Calculated properties

[r²SCAN+D3(BJ)] orthorhombic IrSr2O3 in Immm, orthorhombic: density of states within about 0.2 eV of the Fermi level = 0.254 states/eV per atom
[r²SCAN+SOC] CsCl-type CdLu(110), 7.7 Å thick layer: density of states within about 0.2 eV of the Fermi level = 0.865 states/eV per atom
[HSE] monoclinic MoTa3(100) in P21/m, monoclinic, 10.6 Å thick layer: density of states within about 0.2 eV of the Fermi level = 0.723 states/eV per atom
[r²SCAN+SOC] rhombohedral GaPd6Ba2As in R-3m, rhombohedral: density of states within about 0.2 eV of the Fermi level = 0.300 states/eV per atom
[GGA-PBEsol] cubic PtLa(110) in Fm-3m, cubic, 16.8 Å thick layer: density of states within about 0.2 eV of the Fermi level = 0.576 states/eV per atom
[HSE] rhombohedral Ga3ZnCo4(10-10) in R-3m, rhombohedral, 3.5 Å thick layer: density of states within about 0.2 eV of the Fermi level = 0.300 states/eV per atom, spin polarisation near the Fermi level = 32.73 %, largest spin moment on one atom = 2.147 μB
[HSE] cubic Zn2AgZr(110) in Fm-3m, cubic, 4.5 Å thick layer: density of states within about 0.2 eV of the Fermi level = 0.493 states/eV per atom
[r²SCAN] tetragonal Ni2PtRu(100) in I-4m2, tetragonal, 7.3 Å thick layer: density of states within about 0.2 eV of the Fermi level = 1.589 states/eV per atom
[HSE] tetragonal Ag3SiTe4(100) in I-42m, tetragonal, 6.2 Å thick layer: density of states within about 0.2 eV of the Fermi level = 0.520 states/eV per atom
[HSE] orthorhombic AlInAsSb(100) in Pmmn, orthorhombic, 22.5 Å thick layer (remark: doubtful): density of states within about 0.2 eV of the Fermi level = 0.299 states/eV per atom
[r²SCAN-L] hexagonal Al3PtCo2Zr3 in P-62m, hexagonal: density of states within about 0.2 eV of the Fermi level = 0.575 states/eV per atom
[r²SCAN] Ag2Cu4Al in R3m, (11-20) surface, 4.1 Å film: density of states within about 0.2 eV of the Fermi level = 0.378 states/eV per atom
[DFT-LDA] tetragonal ZnAgZr4 in P4/mmm, tetragonal: density of states within about 0.2 eV of the Fermi level = 0.863 states/eV per atom
[r²SCAN] tetragonal Al3Ag(001) in P4/nmm, tetragonal, 15.8 Å thick layer: density of states within about 0.2 eV of the Fermi level = 0.346 states/eV per atom
[v2-sregTM] orthorhombic SnNi2Y2(010) in Immm, orthorhombic, 11.1 Å thick layer: density of states within about 0.2 eV of the Fermi level = 0.727 states/eV per atom
[r²SCAN] Hf5Fe4Al in P4/mmm, (110) surface, 8.8 Å film: density of states within about 0.2 eV of the Fermi level = 0.666 states/eV per atom, spin polarisation near the Fermi level = -31.19 %, largest spin moment on one atom = 2.368 μB